Q: What does r2SCAN+rVV10 give for the band of the Hf-Cl stretch of Cl bonded to Hf (the higher in wavenumber of 2 such; one mode per cell) at the reacting site after the step Ge-O-H* + HfCl4 → Ge-O-HfCl3* + HCl (earlier: GeCl4 binds at O-H and loses Cl as HCl, then H2O replaces the grafted group's Cl with OH, releasing HCl (three times)) on hydroxylated α-cristobalite SiO₂(101) (single silanols, 4.9 OH/nm²) (in-plane cell area of 1.6 nm²) (remark: not checked against measurements; the product may have lower forms; less sure, as it couples to atoms that were held)?
A: The IIR per cell (E ⊥ surface) is 37 km/mol.